According to r2SCAN meta-GGA, Hf on Ga's site near the interface of amorphous HfO2 on amorphous InGaZnO4 (3.3 Å into the amorphous InGaZnO4 from interface 1, at a site bonded to 4 O) (remark: one site in one model; shallow levels aren't counted) has a Fermi-level-independent charge state in the band gap of amorphous InGaZnO4 of 1 e.